We ran r²SCAN on monoclinic Cd1 Hg4 Pb1 Te8 Zn2 (space group No. 8) and found that its electron effective mass m* is 0.08 mₑ. When monoclinic ordered Sn₁.₅Si₁.₅N₄ (space group No. 5) (under uniaxial strain of +0.5% in the [001] direction) is calculated with r²SCAN, the electron effective mass m* is 0.27 mₑ. We ran AK13 on monoclinic ordered Hf₀.₅Zr₀.₅O₃ (space group No. 6) and found that its electron effective mass m* is 1.92 mₑ. When trigonal Bi2 Cl1 I1 S2 (space group No. 156) is calculated with r²SCAN-L, the electron effective mass m* is 0.51 mₑ. We ran r²SCAN on triclinic Al1 Ga4 N1 P4 (space group No. 1) ((001) in-plane biaxial strain of -2.4%) and found that its electron effective mass m* is 0.34 mₑ. We ran r²SCAN on monoclinic B1 In1 N1 P1 (space group No. 12) and found that its electron effective mass m* is 0.50 mₑ. We ran r²SCAN+D3(BJ) on monoclinic C₆H₃Cl₂NO₂ (space group No. 11) and found that its electron effective mass m* is 2.46 mₑ. We ran PBEsol on K2InBiI6 (space group R3) and found that its electron effective mass m* is 0.29 mₑ.